Calculated properties

Calculations on Nb grain-boundary diffusion in the Σ = 11 (113)[1-10] symmetric tilt GB of FCC Rh with PBEsol (remark: the same calculation in r2SCAN missed its lab check) yield a segregation energy from its most stable site in bulk Rh (negative if bound) of -0.06 eV.